Simulation summary

Calculations on phosphorus incorporated on the silicon sublattice (site 6 of 8) in Ge1 Si4 Sn1 (#156) (4.17% P) with PBEsol yield a calculated gap between filled and empty levels of 0.000 eV.
With DD-r2SCANH, we obtain for selenium incorporated on the chlorine sublattice (site 2 of 3) in yttrium bismuth chloride YBiCl6 (#5) (1 in 24) a calculated gap between filled and empty levels of 3.394 eV, a net spin moment of the cell of 1 μB and a largest spin moment on one atom of 0.731 μB.
With MS0, we obtain for a neutral missing tungsten atom (12-fold site) in a sheet of S1 Te1 W1 (36-atom cell) a calculated gap between filled and empty levels of 0.276 eV.
Calculations on cadmium incorporated on the indium sublattice (site 1 of 7) in As2 In7 Sb5 (#1) (1 in 14) with HSE06 yield a calculated gap between filled and empty levels of 0.000 eV.
Calculations on ordered In0.8Al0.2As0.6Sb0.4 (#1) with SCAN+rVV10 yield a calculated gap between filled and empty levels of 0.000 eV.
With r2SCAN, we obtain for bismuth incorporated on the antimony sublattice in manganese antimonate (MnSb2O6) (#162) (16.7% Bi) a calculated gap between filled and empty levels of 0.277 eV.
Calculations on carbon incorporated on the silicon sublattice in ordered Sn0.125Ge0.625Si0.25 (#38) (1 in 8) with PBEsol yield a calculated gap between filled and empty levels of 0.000 eV.
Calculations on germanium incorporated on the oxygen sublattice (site 1 of 4) in strontium tin oxide Sr3Sn2O7 (#63) (1 in 14) with r2SCAN+D3(BJ)-ATM yield a calculated gap between filled and empty levels of 0.192 eV.
With HISS, we obtain for a neutral In vacancy (site 3 of 7) in In7PAs4Sb2 (R3m) (42-atom cell) a calculated gap between filled and empty levels of 0.000 eV.
With PBEsol, we obtain for a neutral missing chromium atom (site 3 of 3) in cesium chromium sulfide CsCr5S8 (#12) (28-atom cell) (remark: not the ground state) a calculated gap between filled and empty levels of 0.000 eV.
Calculations on chlorine incorporated on the oxygen sublattice (site 5 of 5) in As1 Bi1 O5 Sr1 (#2) (1 in 30) with HSE06 yield a calculated gap between filled and empty levels of 1.953 eV, a net spin moment of the cell of 1 μB and a largest spin moment on one atom of 0.159 μB.
Calculations on a neutral selenium-on-lead antisite defect (site 1 of 4) in ordered PbS0.5Se0.125Te0.375 (#2) (32-atom cell) with PBEsol yield a calculated gap between filled and empty levels of 0.133 eV.